At the r²SCAN on PBEsol geometries level, titanium atoms randomly occupying tungsten lattice sites in W (tungsten) [Im-3m] (6.0 per 100 lattice sites) shows a Fermi-level DOS per atom of 0.36 states/(eV atom).
According to r²SCAN with HSE06 band edges, substitutional vanadium on the Nb site in rhombohedral LN [R3c] (in the growth that favours it most, with chemical potentials relative to the elements of -6.32 eV for V and -7.45 eV for Nb) (remark: not checked against measurements) has a formation energy (charge -3, Fermi level at VBM) of 12.23 eV and a formation energy (EF = Eg/2) of 0.56 eV.